Formula & Space group & Case & Theory & Result \\
\hline
Al₃InAs₄ & P4̄3m, cubic & P = 3 GPa & DFT-PBEsol & static dielectric constant ε0 12.3 \\
2H-MoTe2 & P63/mmc & +2.25% uniaxial strain along [1-100] & rev-vdW-DF2 & elastic strain energy 4.286 meV/atom; σ (uniaxial, tension positive) 2.393 GPa \\